PBEsol with a finer k-mesh on r²SCAN+rVV10 geometries run on wurtzite AlN(0001) capacitor with short-circuited Pt(111) electrodes, 8 cation planes thick, fcc Pt strained to fit the film, abrupt single-domain model, with 1 N added for each outermost cation at its top interface, polarized toward the top interface (remark: not checked against measurements; an electrode reconstructed; an electrode reconstructed in the reference capacitor; includes any change in the interface's reconstruction) finished: energy change from the stoichiometric interface (relative to N2 at 0 K, uncorrected) = 0.99 eV per N added